1. B2 NiMn(110) surface, film thickness 4.1 Å: r²SCAN density of states within about 0.2 eV of the Fermi energy 0.479 states/eV per atom, degree of spin polarisation around EF -32.37 %, max. atomic spin moment ms 3.931 μB
2. zinc-blende NbN(110) surface, film thickness 11.8 Å: PBEsol density of states within about 0.2 eV of the Fermi energy 0.543 states/eV per atom
3. rhombohedral Al1 C1 Ta1 Ti1 in R3m, No. 160: PBE density of states within about 0.2 eV of the Fermi energy 0.328 states/eV per atom, avg. Fermi velocity vF 3.640 10⁵ m/s
4. orthorhombic C2 Ru1(100) surface in Pmmn, No. 59, film thickness 6.4 Å: PBEsol density of states within about 0.2 eV of the Fermi energy 0.542 states/eV per atom
5. ZnSb2 in Pa-3, (001) surface, 6.6 Å film: optB88-vdW (remark: doubtful) density of states within about 0.2 eV of the Fermi energy 0.310 states/eV per atom
6. Ba2 Nb1 O6 Y1, (110) film, about 9 Å thick, with tellurium in place of the outermost oxygen: r²SCAN (remark: doubtful) density of states within about 0.2 eV of the Fermi energy 0.379 states/eV per atom
7. NaSn2 in Fmmm: LDA density of states within about 0.2 eV of the Fermi energy 0.426 states/eV per atom, avg. Fermi velocity vF 9.255 10⁵ m/s
8. rhombohedral Al3 Ni2(0001) surface in R3̄m, No. 166, film thickness 9.9 Å: PBEsol density of states within about 0.2 eV of the Fermi energy 0.464 states/eV per atom